We ran r2SCAN on HSE06 geometries on the Ga–Hf complex (Ga(Al)–Hf(Al)) in sapphire (aluminum oxide) (charge 0, spin 1/2, about C3 symmetry, nucleus: O with 4 Al at 1.86 to 1.99 Å, 4.95 Å from the atom with the most spin, mean of 3 alike) (remark: this charge is never the stable one; in a test radical the isotropic part was over 25% off the all-electron value) and found that its ¹⁷O Fermi contact term is -4.18 MHz and its anisotropic part b of the ¹⁷O hyperfine interaction (A∥ = a_iso + 2b) is -0.73 MHz.
When the elementary step Si2H6* → SiH3SiH2* + H* on CoSi2(111) (Si termination) with N,N'-diisopropylacetamidinate pre-adsorbed at 1.3 per nm² (1.49 nm² cell, iPr-amd: N,N'-diisopropylacetamidinate) is calculated with r2SCAN+rVV10//rev-vdW-DF2 (remark: not checked against measurements), the surface reaction energy ΔE, each adsorbate in its own cell is -1.35 eV.
We ran optB88-vdW//rev-vdW-DF2 on the surface step ZrI4* + AlI2* → AlI3* + ZrI3* at the Al-terminated (110) facet of D0_23-type ZrAl3 (remark: this method puts whole depositions too far uphill) and found that its surface reaction energy ΔE, each adsorbate in its own cell is 0.34 eV.
We ran HSE06 on r2SCAN geometries on Zn-doped InAlP2 (P-4m2, 1.4×10²¹ cm⁻³, 12.5% of Al sites substituted) (ordered alloy, periodic dopants in charge state q = 0, undoped lattice parameters from r2SCAN, w/o SOC) (remark: this method missed its lab check) and found that its m_opt (pristine host, rigid-band model, equal hole density) is 0.667 mₑ and its rigid-band unscreened plasma energy of the pristine host at equal hole density is 1.68 eV.
We ran HSE06 on r2SCAN geometries on an O atom (bonded to 2 Ga and 1 Zn; to 2 Ga without the defect; 3.97 Å from the defect) at interstitial H (charge +1; as a hydroxyl; nearest metals Ga at 2.3 Å, Zn at 2.6 Å, Zn at 2.6 Å, Ga at 3.1 Å and Zn at 3.1 Å) in Ga-Zn-O in the amorphous phase (Ga:Zn at. ratio 2:1) (remark: such values missed their lab check; a learned potential made the glass) and found that its C_Q (e²qQ/h) of ¹⁷O is 5.50 MHz.
We ran r2SCAN+rVV10 on the etch step *Ru + *Cl → RuCl(g) (the Ru is an adatom, and takes Cl from the terrace) on RuAl(110) with 1.0 chlorine atoms per square nanometre on the terrace (1.00 nm² slab cell) (remark: r2SCAN+rVV10's magnetism here may be an artefact) and found that its r(Ru-Cl) at the TS, bond formed is 2.64 Å, its aluminum-chlorine distance in the transition-state geometry, for the bond that breaks is 2.50 Å, its Ru–Cl distance at the saddle point, shorter of two bonds broken by the reaction is 2.79 Å, its Ru–Cl distance at the saddle point, longer of two bonds broken by the reaction is 2.79 Å and its minimum possible magnitude of the TS imaginary frequency is 102 cm⁻¹.
When an O atom (bonded to 2 In and 2 Ga at 1.87 to 2.36 Å) in amorphous In-Ga oxide (In:Ga = 1:2) (defect-free, quenched sample 6) is calculated with r2SCAN with semicore states (remark: such values missed their lab check; a learned potential made the glass), the C_Q (e²qQ/h) of ¹⁷O is -2.56 MHz.
We ran HSE06+rVV10 on r2SCAN+rVV10 geometries on single Ca atom on freestanding 1T-TiS2 monolayer with one S vacancy in the top S layer (remark: not checked against measurements) and found that its penetration barrier from above, relative to the landing site is 1.84 eV and its penetration barrier from below, relative to the landing site is 2.38 eV.
When a C atom (bonded to H and 2 C, and to Co of the surface) of intact adsorbed MgCp2 on clean (0001) surface of cobalt (areal coverage of 1.19 per square nanometer) is calculated with r2SCAN+rVV10 (remark: partly dissociated, with a bond stretched by over 18%; at best metastable, as a reacted form is lower), the C-H bond distance is 1.11 Å, the internuclear distance of the carbon-carbon bond is 1.44 Å, the adsorbate–substrate bond distance d(C–Co) is 2.37 Å and the height relative to the topmost heavy atom of the surface before adsorption is 2.1 Å.
We ran HSE06 on r2SCAN geometries on a Ga atom (bonded to 4 O; 3.24 Å from the defect) at interstitial H (charge -1; as H on metal; nearest metals Zn at 1.7 Å, Ga at 1.7 Å, Zn at 2.7 Å, Zn at 3.0 Å and Zn at 3.1 Å) in Ga-Zn-O in the amorphous phase (Ga:Zn at. ratio 1:2) (remark: such values missed their lab check; a learned potential made the glass; usually not the lowest form at this charge) and found that its quadrupole interaction constant C_Q of the ⁷¹Ga nucleus is 17.4 MHz.
We ran r2SCAN molecular dynamics on the recoil ejection of MoO from the surface of Mo(110), with half a layer of O in threefold hollows (2×1), then modified (added F: 7.2 per nm²) (kick along the outward normal to the group MoO as a whole with ligands that it shared with its neighbours, which has 10 Mo-Mo, 1 Mo-F, 1 Mo-O and 2 O-Mo bonds to the surface and whose Mo lies 1.42 Å below the highest atom, 1.12 nm² cell at 0 K, one trajectory after a recoil of 15.35 eV, the departing fragment being the kicked atoms with any ligands that hung on them, less any that have broken away) and found that its magnetization inside the outgoing fragment's atomic spheres at 10.19 fs is 0.00 Bohr magnetons, its magnetization inside the outgoing fragment's atomic spheres at 22 fs is 0.90 Bohr magnetons, its magnetization inside the outgoing fragment's atomic spheres at 36.86 fs is 0.92 Bohr magnetons, its magnetization inside the outgoing fragment's atomic spheres at 50.81 fs is 2.41 Bohr magnetons, its magnetization inside the outgoing fragment's atomic spheres at 65.5 fs is 2.49 Bohr magnetons and its magnetization inside the outgoing fragment's atomic spheres at 84.01 fs is 2.44 Bohr magnetons.
We ran HSE06 ΔSCF on r2SCAN geometries on an O atom (neighbours Zn at 1.99 Å (which has 4 O), In at 2.09 Å (6 O), In at 2.18 Å (5 O), In at 2.41 Å (6 O); 2.6 Å from the defect) at interstitial H (charge -1; as H on metal; nearest metals In at 1.9 Å, In at 2.0 Å, In at 2.9 Å, In at 3.1 Å and In at 3.3 Å) in In-Zn-O in the amorphous phase (In:Zn at. ratio 5:1) (remark: not checked against measurements; a learned potential made the glass; usually not the lowest form at this charge; includes a lasting rearrangement of the glass; without the cell's charged background, about 0.2 eV higher per unit of positive charge) and found that its core-electron binding energy shift ΔCEBE of O 1s from the O mean in the defect-free film is -0.29 eV.